DFT results

r2SCAN meta-GGA predicts that TiCu2As2 (space group No. 164) has an E_f of -0.42 eV per atom.

r2SCAN meta-GGA gives Ni16GaSi31 (space group No. 160) an E_f of -0.30 eV per atom.